First-principles data

LiSSb [P4/nmm, no. 129] was studied in r2SCAN+rVV10, where its mass that the first step takes up as O2 equals 6.6 %.
Within r2SCAN+rVV10, Bi2TeS2 [R3m] is found to have a mass that the first step takes up as O2 of 7.9 %.
sodium zinc gallium selenide (NaZn2GaSe4) [I-4, no. 82] was studied in r2SCAN+rVV10, where its mass that the first step takes up as O2 equals 3.2 %.